Q: What does DFT (LDA) give for a neutral Sc vacancy (site 1 of 2) in YSc2In3N6 (space group P4mm) (48-atom cell)?
A: The net spin moment of the cell is 1.077 μB and the largest spin moment on one atom is 0.344 μB.

Task: estimate the hybrid DFT (HSE06) result for a neutral vacant strontium site (next to 12 Rh and 6 Zn) in intermetallic Sr$_2$Rh$_5$Zn$_5$ (space group Pmmm) (24-atom cell).
Answer: density of states within about 0.4 eV of the Fermi level 0.370 states/eV per atom

Task: estimate the MACE-MPA-0 (machine-learned potential) result for intermetallic Co$_4$NiIn$_5$ (space group P4/mmm).
Answer: lowest optical phonon at the zone centre (negative if imaginary) 57.79 cm⁻¹

Q: What does DFT-PBEsol give for substitutional cobalt on the platinum site in intermetallic LaPtCu$_4$ (space group P$\bar{6}$m2) (1 in 6)?
A: The substitution energy is 1.55 eV.

Q: What does DFT (LDA) give for intermetallic CoPt$_3$ (space group Pmmm)?
A: The computed band gap is 0.00 eV.

Task: estimate the DFT-PBEsol result for ZrFeGa (space group P-62m).
Answer: density 7.941 g/cm³, mean distance to the nearest neighbour 2.561 Å, lattice constant a 6.969 Å, lattice constant c 3.234 Å and mean distance from Fe to its 6 nearest neighbours 2.574 Å

Q: What does DFT (r2SCAN) give for the (110) surface plane of intermetallic Ta$_3$Mo (space group Fm$\bar{3}$m) (9.2 Å film)?
A: The surface energy is 2.60 J/m².

Task: estimate the DFT (r2SCAN) result for the (100) surface plane of K$_2$CdSbH (space group P2$_1$/m) (14.1 Å film).
Answer: electron affinity 0.93 eV

Q: What does PBEsol+SOC give for the (10$\bar{1}$0) surface plane of intermetallic UCuGa (space group P6$_3$/mmc) (7.9 Å film)?
A: The surface energy is 1.50 J/m².

Task: estimate the DFT (r2SCAN) result for substitutional phosphorus on the carbon site (site 2 of 2) in molybdenum carbide (Mo$_2$C) (space group P$\bar{3}$1m) (1 in 9).
Answer: density of states within about 0.4 eV of the Fermi level 0.645 states/eV per atom

Q: What does DFT-PBEsol give for intermetallic IrRh (space group P4/mmm)?
A: The density of states within about 0.4 eV of the Fermi level is 1.148 states/eV per atom.

Q: What does DFT-PBEsol give for MgLa3Al2 (space group P-3m1)?
A: The energy of formation is -0.27 eV per atom.

Q: What does DFT (r2SCAN) give for a 2D sheet of zirconium tin selenide (ZrSnSe$_4$) (remark: doubtful)?
A: The ionization potential is 5.71 eV.

Q: What does DFT-PBEsol give for substitutional arsenic on the tungsten site in δ-WN (space group P$\bar{6}$m2) (1 in 18)?
A: The density of states within about 0.4 eV of the Fermi level is 0.487 states/eV per atom.

Q: What does hybrid DFT (HSE06) give for the (10$\bar{1}$0) surface plane of intermetallic Au$_2$Cu (space group P$\bar{6}$2m) (6.5 Å film)?
A: The computed band gap is 0.00 eV.

Q: What does DFT (LDA) give for the (11$\bar{2}$0) surface plane of GaAl$_3$AsSb$_3$ (space group P3m1) (6.4 Å film)?
A: The ionization potential is 5.24 eV.

Q: What does DFT (r2SCAN) give for intermetallic Pd$_3$Cd (space group P6$_3$/mmc)?
A: The volume is 15.9 Å³ per atom.

Q: What does r2SCAN-L give for In substituting for Sb in Sr2PtNSb (space group P4/mmm) (1 in 6)?
A: The density of states within about 0.4 eV of the Fermi level is 0.327 states/eV per atom.

Q: What does DFT (LDA) give for a neutral vacant zinc site in a sheet of zinc indium sulfide (ZnIn$_2$S$_4$) (28-atom cell) (remark: doubtful)?
A: The work function is 6.81 eV.

Task: estimate the mBEEF result for intermetallic Co$_2$Al$_5$ (space group P6$_3$/mmc) (remark: doubtful: it includes the strain energy of another functional's geometry).
Answer: energy of formation -0.49 eV per atom
Experimentally, it has a formation enthalpy of -294 kJ/mol (ε).

Task: estimate the HISS result for SrCuInS3 (space group P21/m).
Answer: computed smallest direct gap 2.162 eV

Q: What does DFT (r2SCAN) give for platinum bismuth selenide (Pt$_2$BiSe$_3$) (space group R$\bar{3}$m)?
A: The density of states within about 0.4 eV of the Fermi level is 0.428 states/eV per atom.

Task: estimate the DFT (LDA) result for the (100) surface plane of potassium platinum antimonide (K$_2$PtSb$_2$) (space group Cmcm) (6.9 Å film) (remark: doubtful: the cells may differ in a second way, such as a distortion that only some of them made, so their differences needn't come from the stated change).
Answer: computed smallest direct gap 1.075 eV

Task: estimate the MS-PBEl result for the (001) surface plane of intermetallic Nb$_6$Mo$_5$Ru (space group Immm) (20.3 Å film).
Answer: computed band gap 0.00 eV